DFT results

r2SCAN+rVV10 gives a monoclinic GaNbO₄(40-1) slab [C2/m] a surface formation energy of 0.9 J m-2.

DFT-r2SCAN gives triclinic Bi₃Mg₂Ta₃O₁₄ [P1] a volumetric mass density of 8.15 g cm⁻³, an E_compound − E_competing phases of 19 meV/atom and a cohesion energy of 5.84 eV atom⁻¹.

DFT-HSE06 predicts that hexagonal NaI [P6₃/mmc] has a computed energy band gap of 4.6 eV. When NaI (phase not stated) is measured, the band gap is 5.9 eV (Tl-activated, approximate).

DFT-r2SCAN predicts that hexagonal NbNi₂Zn [P6₃/mmc] has a computed energy band gap of 0.0 eV.

DD-r2SCANH gives β-Na₂S₂ [P6₃/mmc] a smallest vertical gap relative to the band gap E_g, both from DD-r2SCANH of 0.00 eV.

r2SCAN+rVV10 gives orthorhombic MgGaSiAs₃ [P222₁] a V/N of 23 Å³/atom.

DFT-r2SCAN predicts that monoclinic Li₂ScAlS₄ [C2] has a maximum thickness-extensional electromechanical coupling k_t² of 15.0 %, a maximum longitudinal piezoelectric strain coefficient of 25.6 pC/N, a maximum longitudinal piezoelectric stress coefficient of 1.46 C/m2, a maximum effective transverse piezoelectric coefficient e31,f of 1.07 C/m2, a highest longitudinal piezoelectric g constant of 123.6 mV m/N and a largest ratio of the squared effective piezoelectric coefficient e31,f to the absolute permittivity of 6.0 GPa.

r2SCAN+rVV10, from the optical spectrum predicts that monoclinic PtTe₄ [C2/m] has an intraband plasma energy ħω_p of 7.00 eV.

DFT-r2SCAN predicts that rhombohedral Zr₂Nb₂C₃O [R-3m] has a volumetric mass density of 7.32 g cm⁻³, an E_compound − E_competing phases of 104 meV/atom, a cohesion energy of 7.53 eV atom⁻¹ and a density of states at the Fermi level of 0.27 per eV per atom.

DFT-HSE06 gives CdZnGe2As4 [I-4] a computed minimum direct band gap of 0.68 eV, a volumetric mass density of 5.38 g cm⁻³ and an E_compound − E_competing phases of 9 meV/atom.

DFT-r2SCAN gives tetragonal LaAlN₂ [I-42d] a hydrostatic charge constant (d_h) of 0.0 pC/N, a largest shear component of the piezoelectric tensor d_ij of 29.5 pC/N, a k²_max (thickness-shear mode) of 5.8 % and a piezoelectric sensing figure of merit of a clamped film of 6.6 GV/m.

HSEsol gives Mg5Ge4Te9 [P-3m1] a net magnetization of 0.0 μB per atom.

DFT-HSE06 gives tetragonal TeO [P4₂/mmc] a volumetric mass density of 6.49 g cm⁻³ and an E_compound − E_competing phases of 689 meV/atom. Measurements on TeO (amorphous) find a density of 5.68 g/cm³.

r2SCAN+rVV10 gives an orthorhombic NO₂F(100) slab [Cmcm] a surface formation energy of 0.1 J m-2.

r2SCAN+rVV10 gives hexagonal GaAl₂Si₂As₃ [P6₃mc] a V/N of 22 Å³/atom.

DFT-HSE06 predicts that monoclinic AgIr₃S₆ [C2/m] (remark: without LO-TO splitting) has a highest optical phonon frequency at Γ of 456 cm^-1.

DFT-r2SCAN gives a tetragonal FeNi(213) slab [I4₁/amd] a surface formation energy of 2.4 J m-2.

DFT-r2SCAN gives cubic Ba₁₆ScGa₇Nb₈O₄₈ [Fm-3m] a V/N of 13 Å³/atom.

DFT-r2SCAN predicts that a cubic CoGe₂(331) slab [Fm-3m] (non-spin-polarized) has an electron work function of 4.7 eV.

r2SCAN+rVV10 predicts that monoclinic Rb₂TeSeS [Cc] has a formation energy from the elements of -1.0 eV atom⁻¹.

DFT-HSE06 predicts that monoclinic BaB₆O₄N₄ [C2/c] has a computed minimum direct band gap of 5.99 eV, a volumetric mass density of 3.00 g cm⁻³ and an E_compound − E_competing phases of 18 meV/atom.

DFT-HSE06 gives GdYN2 [R-3m] a computed minimum direct band gap of 0.99 eV.

r2SCAN+rVV10 gives monoclinic CsGa₃Se₅ [P2₁/c] a B_0 of 21 GPa.

DFT-HSE06 predicts that orthorhombic PbNb₂O₆ [Pbcn] has an optical dielectric constant of 4.91, a lowest zone-center optical phonon frequency of 40 cm^-1 and a top of the phonon spectrum at Γ with the LO–TO correction applied of 901 cm^-1.